Simulation summary

initially bare Ag(111), after adsorbing 27.8 F per nm², 0.86 nm² cell by r²SCAN+rVV10 (remark: a rebuilt layer, which a real surface needn't reach; from a provisional projection) => pre-modification mean ICOHP of the Ag-Ag back bonds that survive, at surface Ag that becomes bonded to 3 added F -0.60 eV, avg. ICOHP (Ag–Ag back bonds, intact), after modification, surface Ag bound to 3 added F -0.58 eV